Calculated properties

We ran LDA on TaSbSe5 (Pm, No. 6) (pressure: 12 GPa) and found that its volume is 20.6 Å^3/atom.
When Li3Ni3TeO8 (R-3m, No. 166) ((0001) plane strained biaxially by -2.4%) is calculated with SevenNet-0 (machine-learned potential), the volume is 9.9 Å^3/atom.
When WMoO6 (P4/n, No. 85) ((001) plane strained biaxially by +1.5%) is calculated with PBE, the volume is 14.5 Å^3/atom.
When Cd3ZnSe4 (P3m1, No. 156) ((0001) plane strained biaxially by -0.75%) is calculated with Stillinger-Weber (force field), the volume is 26.1 Å^3/atom.
We ran PET-OMat-S (machine-learned potential) on PtCu6 (R-3m, No. 166) ((0001) plane strained biaxially by -1%) and found that its volume is 12.4 Å^3/atom.
When BaNb2Bi2O11 (R-3m, No. 166) is calculated with PET-OMat-S+D3(BJ) (machine-learned potential), the volume is 17.9 Å^3/atom.
We ran PBE on MgZnCl4 (Cmmm, No. 65) and found that its volume is 22.3 Å^3/atom.
When SrCaNi4As4 (C2/m, No. 12) is calculated with PBEsol, the volume is 16.6 Å^3/atom.